Computed values

At the HSE06 on r2SCAN geometries level, an O atom (bonded to 2 In and 2 Zn; 3.70 Å from the defect) at an O vacancy (charge 0; the missing O was bonded to 1 In and 2 Zn; nearest metals Zn at 1.9 Å, In at 1.9 Å, Zn at 2.3 Å, Ga at 2.8 Å and Ga at 3.0 Å) in non-crystalline InGaZnO4 (remark: such values missed their lab check; a learned potential made the glass) shows a C_Q(¹⁷O) of 3.43 MHz.